According to PBEsol, Sr2GaSe4 [P2_1/c] has an average electron effective mass of 0.59 m0.